Calculations on one HCl molecule in densified glassy SiO$_2$ with transition-state theory on r2SCAN+rVV10 (remark: not checked against measurements; the glass is a bond-switching model; for the intact gas, which may also react with the glass; uncertain by an order of magnitude or more; a real film may be far more permeable; in some cells the top is approximate, as no saddle converged) yield a log10 of the permeation coefficient in mol/(m·s·Pa) (low-pressure limit, 25 °C, median of 5 cells) of -54.6, a log10 of the permeation coefficient in mol/(m·s·Pa) (low-pressure limit, 200 °C, median of 5 cells) of -40.4, a log10 of the permeation coefficient in mol/(m·s·Pa) (low-pressure limit, 400 °C, median of 5 cells) of -33.1 and a log10 of the permeation coefficient in mol/(m·s·Pa) (low-pressure limit, 900 °C, median of 5 cells) of -25.7.